Computed values

Calculations on KSi2O3N (P2_1) with HSE yield a computed min. direct gap of 6.05 eV.

With r²SCAN, we obtain for PbTa3S6 (P6_3/mcm) a formation energy per atom of -1.2 eV/atom.